Compound; Case; Theory; Remark; Result
hydroxylated MgO(111), with 13.1 bridging OH per nm²; "surface O atom (bonded to H and 2 Mg, and to Si of the adsorbate; donating an H bond to Cl; 0.3 Å above the adsorbate-free surface's top heavy atom; one of 2 alike) beside reacted SiH2Cl2 (split into SiH2 (on O) and 2 × Cl (with no bond to the surface)), coverage 1.09 per nm²"; PBEsol ΔSCF on r2SCAN+rVV10 geometries; "its lab check passed, but had no case like this; other products may be lower"; "O 1s BE (vs. E_vac of the adsorbate-free surface, one-point calibration to experiment) 534.97 eV; oxygen 1s core-electron binding energy shift (ΔCEBE) from the same level in the substrate 2.61 eV"
hydroxylated hexagonal La2O3(0001), with 10.0 OH per nm²; "surface O atom (bonded to 2 H and 2 La; donating 2 H bonds to O; 0.3 Å above the adsorbate-free surface's top heavy atom) beside reacted HCl (split into Cl (on La) and H (on O)), coverage 0.83 per nm²"; PBEsol ΔSCF on r2SCAN+rVV10 geometries; "its lab check passed, but had no case like this; one of several forms of this termination; the surface is metastable, as it has a lower form; other products may be lower; a little less sure, as it converged slowly"; O 1s BE (vs. E_vac of the adsorbate-free surface, one-point calibration to experiment) 536.06 eV